Calculated properties

1. Pt2BeZn (P4/mmm): r²SCAN line resistivity at 8 nm linewidth and 300 K (square cross-section, r2SCAN) 12.6 μΩ cm
2. PbThSe (P4/nmm): PBEsol ωln 10.7 meV, λ⟨ω²⟩ 32 meV²